Calculated properties

MgHfCu4 [F-43m] by MS0 => density of states within about 0.2 eV of the Fermi energy 0.332 states/eV per atom
Te2Se [P63mc], +3% uniaxial strain along [0001] by revM11 => theoretical E_g (direct) 4.515 eV
V4W3 [I4/mmm], +1.2% shear strain between [110] and [001] by PBEsol => density of states within about 0.2 eV of the Fermi energy 0.999 states/eV per atom, elastic strain energy 0.098 meV/atom, τ 0.269 GPa
In3S4 [Cmmm], lattice fixed to that of Sc3S4 by HSE06 => density of states within about 0.2 eV of the Fermi energy 0.108 states/eV per atom
Co3Ru4Cu5 [P3m1] by PBEsol => lowest zone-center optical phonon frequency (negative if imaginary) 32.28 cm-1
Li2InAsI6 [R-3] by PBEsol => incompressibility 13 GPa
CdMnS2 [Cm] by PBEsol => magnetic moment per atom 0.00 Bohr magnetons per atom
Al2TaNbO8 [P-1] by B3PW91 => theoretical E_g (direct) 5.167 eV
V6C3B [R3], lattice fixed to that of V6C3N by r2SCAN => ⟨d_NN⟩ 1.991 Å, mean bond length between the B site and its 6 nearest neighbours 2.065 Å
CeTeF [P63/mmc] by LDA => density of states within about 0.2 eV of the Fermi energy 3.720 states/eV per atom, spin polarisation near the Fermi level 96.31 %, maximum local spin moment 0.934 μ_B
Nb3Si2 [P4/mbm], +1.6% biaxial strain in the (100) plane by HSE06 => density of states within about 0.2 eV of the Fermi energy 0.447 states/eV per atom
chalcopyrite copper gallium disulfide [I-42d], uniaxial ε_[110] = -3%, ε_⊥ = 0 by PBEsol => theoretical E_g (direct) 0.860 eV [lab value: unstrained CuGaS2 (chalcopyrite, I-42d): band gap = 2.43 eV (direct)]